Computed values

DFT (PBEsol) predicts that MgCa2Se3 (space group No. 71) has a transverse speed of sound in a polycrystal of 2.967 km/s and an elastic Debye temperature of 341.2 K.